Calculated properties

Crystal & Space group & Case & Functional & Remark & Result \\
\hline
CoFe$_{2}$Ni & P4mm & - & PBEsol & - & density of states within about 0.4 eV of the Fermi energy 1.076 states/eV per atom; spin polarization around the Fermi energy -66.65 %; maximum atom-resolved spin moment 2.695 μ_B \\
Cr3 Cu1 N1 & No. 115 & on the lattice of Cr3AgN & r²SCAN & - & density of states within about 0.4 eV of the Fermi energy 0.444 states/eV per atom; maximum atom-resolved spin moment 2.706 μ_B \\
C$_{3}$Ge$_{4}$Si$_{5}$ & P3m1 & at 4 GPa & r2SCAN+D3(BJ) & doubtful & density of states within about 0.4 eV of the Fermi energy 0.126 states/eV per atom \\
HfMo$_{3}$N$_{6}$Ti$_{2}$ & P3m1 & - & SCAN & - & density of states within about 0.4 eV of the Fermi energy 0.380 states/eV per atom \\
face-centered cubic nickel & - & spins antiparallel between neighbouring (001) planes & r²SCAN & doubtful & density of states within about 0.4 eV of the Fermi energy 1.834 states/eV per atom \\
As$_{2}$Mg$_{4}$O$_{9}$ & P$\bar{3}$ & ordering with P$\bar{3}$ symmetry, 25% of pairs unlike & r²SCAN & - & density of states within about 0.4 eV of the Fermi energy 0.468 states/eV per atom \\
Fe$_{3}$SSe$_{2}$ & P4/nmm & under biaxial strain of -1.6% in the (001) plane & rev-vdW-DF2 & - & density of states within about 0.4 eV of the Fermi energy 0.754 states/eV per atom; maximum atom-resolved spin moment 0.001 μ_B; strain energy per atom 5.299 meV per atom; average in-plane stress (σ$_{xx}$ + σ$_{yy}$)/2 (tensile > 0) -2.855 GPa \\
ordered Hf$_{0.5}$Zr$_{0.5}$As$_{2}$ & Pmn2$_{1}$ & - & PBEsol & - & density of states within about 0.4 eV of the Fermi energy 0.171 states/eV per atom \\
NbSe$_{8}$W$_{3}$ & Pmm2 & uniaxial strain ε = +1.2% along [100] & PBE+D3(BJ) & - & density of states within about 0.4 eV of the Fermi energy 0.262 states/eV per atom; strain energy per atom 1.473 meV per atom; uniaxial normal stress (compression negative) 2.025 GPa \\
C$_{4}$Nb$_{3}$Si$_{2}$Ti$_{3}$ & P3m1 & - & r²SCAN & - & density of states within about 0.4 eV of the Fermi energy 0.380 states/eV per atom \\
Ca$_{3}$Cl$_{2}$Cu$_{2}$O$_{4}$ & I4/mmm & uniaxial strain ε = -1.2% along [001] & r2SCAN+D3(BJ)-ATM & - & density of states within about 0.4 eV of the Fermi energy 0.138 states/eV per atom \\
Co$_{2}$NiSi$_{2}$V & Pmc2$_{1}$ & - & PBEsol & - & density of states within about 0.4 eV of the Fermi energy 0.951 states/eV per atom; spin polarization around the Fermi energy 14.63 %; maximum atom-resolved spin moment 0.825 μ_B \\
Ga$_{2}$NbNi$_{9}$ & P4/mmm & under biaxial strain of -2% in the (001) plane & PBE & doubtful: the average over energy may be far from the value at the Fermi level itself, and can even change the other way & density of states within about 0.4 eV of the Fermi energy 0.528 states/eV per atom \\
ordered TiSe$_{0.75}$Te$_{1.25}$ & Pm & lattice fixed to that of Mo$_{4}$Se$_{3}$Te$_{5}$ & r2SCAN+D3(BJ) & - & density of states within about 0.4 eV of the Fermi energy 0.441 states/eV per atom \\
CrFeNiPt & Pmm2 & - & PBEsol & - & density of states within about 0.4 eV of the Fermi energy 0.959 states/eV per atom; maximum atom-resolved spin moment 2.453 μ_B \\
NbW3S7Se & Pm & +1.5% uniaxial strain along [010] & PBE+D3(BJ) & doubtful & density of states within about 0.4 eV of the Fermi energy 0.231 states/eV per atom \\